Within r2SCAN, V12CoSi3 (vanadium cobalt silicide) (Pmmm) is found to have a ΔE_f of -0.42 eV per atom.
Ca6ZnGa intermetallic (I4/mmm) was studied in r2SCAN, where its ΔE_f equals -0.20 eV per atom.
Within r2SCAN, Na2ZnSiS4 (I-4) is found to have a ΔE_f of -1.12 eV per atom.
Within r2SCAN+rVV10, Rb3KAg2Sb2 (rubidium potassium silver antimonide) (Pm) is found to have a ΔE_f of -0.47 eV per atom.
Fr2AuI7 (I4/mmm) was studied in r2SCAN+rVV10, where its ΔE_f equals -0.76 eV per atom.
Within r2SCAN+U, NaCaCoF6 (sodium calcium cobalt fluoride) (C2) is found to have a ΔE_f of -3.06 eV per atom.
Within r2SCAN+U, SrCoPuO6 (P-31c) is found to have a ΔE_f of -2.34 eV per atom.
Y6O5F8 (P1) was studied in r2SCAN, where its ΔE_f equals -4.22 eV per atom.
Within r2SCAN, CuAuAl2O4 (copper gold aluminum oxide) (P-6m2) is found to have a ΔE_f of -2.18 eV per atom.
Within r2SCAN, Hf3Zn2Al3 (Cmcm) is found to have a ΔE_f of -0.39 eV per atom.
La2CuIn3 intermetallic (Pmm2) was studied in r2SCAN, where its ΔE_f equals -0.55 eV per atom.
Within r2SCAN, W3Mn3C (tungsten manganese carbide) (Fd-3m) is found to have a ΔE_f of 0.01 eV per atom.
Within r2SCAN+rVV10, CaSn4Se5 (calcium tin selenide) (Immm) is found to have a ΔE_f of -0.80 eV per atom.
Sr5PbBr12 (C2/m) was studied in r2SCAN+rVV10, where its ΔE_f equals -2.14 eV per atom.
K2Cu(SeO3)2 (C2/m) was studied in r2SCAN+U, where its ΔE_f equals -1.35 eV per atom.
Within r2SCAN+rVV10, RbNdIn2I6 (rubidium neodymium indium iodide) (R3) is found to have a ΔE_f of -1.16 eV per atom.